DFT results

We ran r2SCAN on orthorhombic intermetallic Ca₃MgCu₃ (Cmcm) and found that its energy of formation is -0.10 eV/atom.

We ran r2SCAN on Rh2PtAl (Cmmm) and found that its energy of formation is -0.56 eV/atom.

We ran r2SCAN+rVV10 on K2TcI2Br4 (C2/m) and found that its energy of formation is -1.14 eV/atom.

We ran r2SCAN on tetragonal NbCuGe₂ (niobium copper germanide) (P4/nmm) and found that its energy of formation is -0.28 eV/atom.